## ordered Cd0.375Zn0.625Te (space group #25), substitutional bismuth impurity at the tellurium site (Bi_Te) (site 5 of 6), 1 in 16
PBEsol+D3(BJ) results
remark: doubtful
computed largest E_g near the Fermi energy: 0.342 eV

## calcium orthostannate (Ca2SnO4) (space group #55), substitutional niobium impurity at the tin site (Nb_Sn), 1 in 4
MVS results
computed largest E_g near the Fermi energy: 3.058 eV
computed E_LUMO − E_HOMO: 0.329 eV
experimental value: undoped Ca2SnO4 (Pbam): band gap = 5.05 eV